DFT results

| crystal | symmetry | functional | Zn 3d orbital occupancy per atom | occupied Zn 3d band center relative to the Fermi level [eV] |
|---|---|---|---|---|
| Ba2PtAuZn6 | Fm-3m | DFT-r2SCAN | 10 | -7.58 |